Simulation summary

The vacancy-H pair (V_Zr–H_i) in monoclinic zirconium dioxide was studied in r2SCAN meta-GGA (remark: v_Zr can rearrange into a lower defect), where its E_bind (positive = bound) for V_Zr[4-] + H_i[+] → (V_Zr–H_i)[3-] equals 2.29 eV. Within HSE06 hybrid DFT, the Al-O pair (Al_Si–O_i) in diamond cubic silicon is found to have an E_bind (positive = bound) for Fermi energy at the valence band edge of 0.52 eV, an E_bind (positive = bound) for Fermi energy at mid-gap of 0.02 eV, an E_bind (positive = bound) for Fermi energy at the conduction band edge of 0.02 eV and an E_bind (positive = bound) for neutral defects of 0.21 eV. Within HSE06 hybrid DFT, Ca on Hf's site next to W on Hf's site in monoclinic HfO2 [P21/c] (remark: the host may rearrange around Ca_Hf–W_Hf(+3); the host may rearrange around Ca_Hf(0)) is found to have an E_bind (positive = bound) for Ca_Hf[0] + W_Hf[2+] + h⁺ → (Ca_Hf–W_Hf)[3+] of 0.38 eV. Within r2SCAN meta-GGA, the C-C pair (C_Ga–C_N) in hexagonal gallium(III) nitride (remark: the host may rearrange around C_Ga–C_N(+3)) is found to have an E_bind (positive = bound) for C_Ga[2+] + C_N[+] → (C_Ga–C_N)[3+] of 1.61 eV. Within PBE0, the Al-Si pair (Al_Ge–Si_Ge) in α-quartz germania is found to have an E_bind (positive = bound) for Al_Ge[+] + Si_Ge[0] → (Al_Ge–Si_Ge)[+] of -0.01 eV, an E_bind (positive = bound) for Al_Ge[0] + Si_Ge[0] → (Al_Ge–Si_Ge)[0] of 0.07 eV and an E_bind (positive = bound) for Al_Ge[-] + Si_Ge[0] → (Al_Ge–Si_Ge)[-] of 0.02 eV. Within r2SCAN meta-GGA, Hf on Si's site next to a vacancy of O in α-quartz SiO2 [P3221] (remark: Hf_Si–v_O(+2) may not be converged) is found to have an E_bind (positive = bound) for Hf_Si[0] + V_O[2+] → (Hf_Si–V_O)[2+] of 1.62 eV. As on Si's site next to Sb on Si's site in zinc-blende SiGe [F-43m] (an ordered alloy) was studied in HSE06 hybrid DFT, where its E_bind (positive = bound) for As_Si[+] + Sb_Si[+] → (As_Si–Sb_Si)[2+] equals -0.29 eV and its E_bind (positive = bound) for As_Si[+] + Sb_Si[+] + e⁻ → (As_Si–Sb_Si)[+] equals -0.11 eV. Within HSE06 hybrid DFT, the N-N pair (N_O–N_O) in zircon-type ZrSiO4 is found to have an E_bind (positive = bound) for Fermi energy at mid-gap of -0.08 eV, an E_bind (positive = bound) for Fermi level at the host's own trapped electron's level of -0.34 eV and an E_bind (positive = bound) for neutral defects of 1.42 eV. Within HSE06 hybrid DFT, the La-Mg pair (La_Hf–Mg_Hf) in HZO (HfZrO4) [Pc, no. 7] (ordered alloy) (remark: the host may rearrange around La_Hf–Mg_Hf(+2); the host may rearrange around La_Hf(+1); the host may rearrange around Mg_Hf(+1); a lower state of Mg_Hf(+1) may be missing) is found to have an E_bind (positive = bound) for La_Hf[+] + Mg_Hf[+] → (La_Hf–Mg_Hf)[2+] of 0.95 eV. The N-Ga pair (N_O–Ga_i) in monoclinic gallium(III) oxide was studied in PBE0, where its E_bind (positive = bound) for N_O[-] + Ga_i[3+] → (N_O–Ga_i)[2+] equals 2.21 eV and its E_bind (positive = bound) for N_O[-] + Ga_i[+] → (N_O–Ga_i)[0] equals 1.06 eV. Within HSE06 hybrid DFT, Cu on Ga's site next to O on As's site in zinc-blende GaAs [F-43m] is found to have an E_bind (positive = bound) for Fermi energy at the valence band edge of 0.80 eV, an E_bind (positive = bound) for Fermi energy at mid-gap of 1.27 eV and an E_bind (positive = bound) for neutral defects of 1.84 eV. Within PBE0, the vacancy-H pair (V_N–H_i) in w-aluminum nitride is found to have an E_bind (positive = bound) for V_N[+] + H_i[-] → (V_N–H_i)[0] of 1.46 eV, an E_bind (positive = bound) for V_N[0] + H_i[-] → (V_N–H_i)[-] of 0.94 eV and an E_bind (positive = bound) for V_N[-] + H_i[-] → (V_N–H_i)[2-] of 0.45 eV.